First-principles data

formula & space group & system & method & remark & result \\
\hline
3R-MoS$_2$ & R3m, No. 160 & point defect Pd$_{\mathrm{Mo}}$ & r²SCAN+rVV10 & this charge state isn't settled & Bader charge of the Pd atom in charge state +1 0.36 e; Bader charge of the Pd atom in charge state 0 0.36 e; Bader charge of the Pd atom in charge state -2 0.35 e \\
ordered In$_{0.75}$Al$_{0.25}$As & P$\bar{4}$3m, No. 215 & point defect Pd$_{\mathrm{Al}}$, alloy with an ordered atomic arrangement & r²SCAN+rVV10 & - & Bader charge of the Pd atom in charge state +2 -0.06 e \\